Computed values

| crystal | space group | method | remark | magnetic moment [μB/atom] |
|---|---|---|---|---|
| vanadium ruthenium silicide (VRu4Si3) | P4/mmm, No. 123 | r2SCAN | - | 0.0 |
| dysprosium chromium oxide (DyCrO3) | Pnma, No. 62 | r2SCAN+U | 4f moments left out | 0.0 |
| LaMn3Fe4O12 | Im-3 | r2SCAN+U | - | 0.0 |
| dysprosium erbium sulfide (DyEr6S8) | Fm-3m, No. 225 | r2SCAN | 4f moments left out | 0.0 |
| magnesium lead tin phosphide (Mg2PbSnP4) | I-4, No. 82 | r2SCAN | - | 0.0 |
| samarium cobalt germanide (Sm3Co2Ge3) | Cmcm, No. 63 | PBEsol | 4f moments left out | 0.0 |
| zirconium zinc oxide (Zr3Zn2O) | P4_132, No. 213 | revTPSS | - | 0.0 |
| SrMoO3 | Pnma | r2SCAN | - | 0.0 |
| Ta6W3Ru intermetallic | P2_1/m, No. 11 | r2SCAN | - | 0.0 |
| Al2CO | R-3m, No. 166 | r2SCAN | - | 0.0 |
| YbAu2In intermetallic | Fm-3m, No. 225 | r2SCAN+rVV10 | - | 0.0 |
| vanadium copper aluminum carbide (V64CuAl31C32) | P-6m2, No. 187 | r2SCAN | - | 0.0 |